Simulation summary

optB88-vdW//rev-vdW-DF2 gives H* on Ru(0001) with 3.9 pre-adsorbed N* per nm² (in-plane cell area 1.02 nm²) (remark: the same calculation in rev-vdW-DF2 missed its lab check on clean surfaces; the search may have missed a lower arrangement of the layer) a formation energy with H2(g) as the reference state of -0.39 eV and a change in adsorption energy relative to the clean surface (positive = weaker binding) of 0.16 eV.

optB88-vdW//r2SCAN+rVV10 predicts that MoOCl4 adsorbed on a full inhibitor layer of acetic acid (bound by AcOH + OH* → C2H3O2* + H2O; 3.4 per nm²) on amorphous SiO2 with 4.1 OH per nm² (1.45 nm² cell) (remark: not checked against measurements; one patch of a glass that a learned potential made; the slab has a lower form) has a molecular adsorption energy, E(surface + molecule) − E(surface) − E(molecule) of -1.11 eV.

HSE06-D3(BJ)//r2SCAN+rVV10 gives the reaction O-H* + Si3H8 → O-SiH2(SiH3)* + SiH4 on amorphous Al2O3 with 7.2 OH per nm² (1.11 nm² cell) (remark: not checked against measurements; one patch of a glass that a learned potential made; other bonds change too; the slab has a lower form) an E(adsorbed products) − E(separated reactants) of -1.78 eV, a ΔE_rxn (separated reactants → separated products) of -1.37 eV and an energy required to desorb the gaseous product of 0.41 eV.

rev-vdW-DF2//r2SCAN+rVV10 gives the reaction MoO2Cl2 → MoO2Cl2* (between the inhibitors) at a full inhibitor layer of trimethoxy(propyl)silane (bound by Si(nPr)(OMe)3 → SiC5H13O2* + CH2O* + ½ H2; 2.0 per nm²) on clean (110) facet of Mo (A = 1.54 nm² per cell) (remark: not checked against measurements; the top may be a constrained point on the way into the layer) a ΔE_TS (vs. separated reactants) of -0.75 eV.

RPBE//rev-vdW-DF2 gives SiClF2* dissociation into SiF2* and Cl* on the Si-terminated C49-TiSi2(021) surface (a < c < b) (remark: not checked against measurements) a reaction energy at infinite separation of the adsorbed species of -0.30 eV.

r²SCAN gives a chlorine atom occupying a carbon lattice site paired with interstitial hydrogen in 4H-SiC (4H polytype, +1 charge state, C1 symmetry) a H-Si bond distance at the defect site of 1.471 Å and a total spin moment m_spin of 1 μB.

HSE predicts that a hydrogen atom occupying a nitrogen lattice site in w-InN (charge state +2) has a H–In distance to the 3 nearest In neighbors of 2.28 Å and a H–In distance (4th nearest In atom) of 2.69 Å.

optB88-vdW//rev-vdW-DF2 gives SiClCH3(ads) on NbSi2(10-12) with Si termination (remark: the same calculation in rev-vdW-DF2 missed its lab check) a formation energy relative to CH4(g), SiH4(g), HCl(g) and H2(g) of -1.21 eV.